Calculated properties

amorphous SiO2 with an OH coverage of 4.1 nm⁻², etch step (*O)2Si(OH)2 + HF(g) + H2O(g) → (*O)SiF(OH)2 + *OH + H2O(g) (HF breaking the Si-O back bond, with H2O as the proton's relay), initial first coordination shell of one Si: four O neighbors at 1.60, 1.63, 1.64, 1.64 Å, in-plane cell area 1.45 nm² by RPBE//r²SCAN+rVV10 (remark: not checked against measurements; a better way to the gas may need less; one patch of a glass that a learned potential made; one site of one small amorphous model; the surface is metastable, as it has a lower form) → energy to desorb the gaseous product 0.25 eV